Computed values

compound & symmetry & theory & remark & result \\
\hline
ordered Ti$_3$Al$_{0.5}$In$_{0.5}$C & Fm$\bar{3}$m, #225 & PBEsol & - & density of electronic states g(E) within roughly 0.4 eV on either side of the Fermi level 0.674 states/eV per atom; shear modulus (VRH average) 105.7 GPa; polycrystalline Young's modulus (Hill) 260.3 GPa; highest Γ-point phonon frequency of the simulation cell 685.5 cm^-1; mixing energy relative to Ti$_3$AlC and Ti$_3$InC in the Pm$\bar{3}$m structure 2.840 meV atom⁻¹; VRH Poisson's ratio 0.232 \\
RuB2-type OsB$_2$ & - & r2SCAN & - & density of electronic states g(E) within roughly 0.4 eV on either side of the Fermi level 0.199 states/eV per atom; Drude plasma energy ħω_p averaged over directions 4.600 eV; directionally averaged resistivity–mean free path product 15.74 10⁻¹⁶ Ω m² \\
MgAgBi & F-43m & PBEsol & - & density of electronic states g(E) within roughly 0.4 eV on either side of the Fermi level 0.239 states/eV per atom; highest Γ-point phonon frequency of the simulation cell 174.5 cm^-1 \\
intermetallic YScCu$_2$ & Fm$\bar{3}$m, #225 & PBEsol & - & density of electronic states g(E) within roughly 0.4 eV on either side of the Fermi level 0.779 states/eV per atom; shear modulus (VRH average) 32.96 GPa; polycrystalline Young's modulus (Hill) 87.65 GPa; highest Γ-point phonon frequency of the simulation cell 201.5 cm^-1; mixing energy relative to YCu and ScCu in the Pm$\bar{3}$m structure 21.65 meV atom⁻¹; VRH Poisson's ratio 0.330 \\
intermetallic Ag$_3$Rh & Pm$\bar{3}$m, #221 & PBE & - & density of electronic states g(E) within roughly 0.4 eV on either side of the Fermi level 0.790 states/eV per atom; ΔH$_{mix}$ from the Fm$\bar{3}$m end members Rh and Ag 219.5 meV atom⁻¹ \\
B2 MgAg & Pm-3m & RPBE & - & density of electronic states g(E) within roughly 0.4 eV on either side of the Fermi level 0.296 states/eV per atom \\
In3Sn & I4/mmm & PBE & doubtful: the k-mesh, or the interpolation on it, may be too coarse & density of electronic states g(E) within roughly 0.4 eV on either side of the Fermi level 0.461 states/eV per atom \\
NiAsSe & P2$_1$3, #198 & LDA & - & density of electronic states g(E) within roughly 0.4 eV on either side of the Fermi level 0.468 states/eV per atom \\
tetragonal calcium chromium selenide (CaCrSe4) & I41/amd & PBEsol & - & density of electronic states g(E) within roughly 0.4 eV on either side of the Fermi level 0.382 states/eV per atom \\
intermetallic TaV$_3$ & Fm$\bar{3}$m, #225 & PBE & - & density of electronic states g(E) within roughly 0.4 eV on either side of the Fermi level 1.610 states/eV per atom; ΔH$_{mix}$ from the Im$\bar{3}$m end members V and Ta 44.93 meV atom⁻¹ \\
ordered SnSb$_{0.75}$As$_{0.25}$ & Pm$\bar{3}$m, #221 & AM05 & doubtful & density of electronic states g(E) within roughly 0.4 eV on either side of the Fermi level 0.435 states/eV per atom \\
pyrite-type OsSe$_2$ & - & PBEsol & doubtful & density of electronic states g(E) within roughly 0.4 eV on either side of the Fermi level 0.082 states/eV per atom \\